DFT results

crystal	case	theory	remark	binding energy of the complex for Sr$_{Hf}^{-2}$ + Sr$_{Hf}^{0}$ -> (Sr$_{Hf}$-Sr$_{Hf}$)$^{-2}$ (energy cost of separating the pair) [eV]
m-HfO$_2$	Sr atom occupying a Hf lattice site next to a Sr atom occupying a Hf lattice site	HSE06	the host may rearrange around Sr_Hf–Sr_Hf(-2); the host may rearrange around Sr_Hf(0)	1.25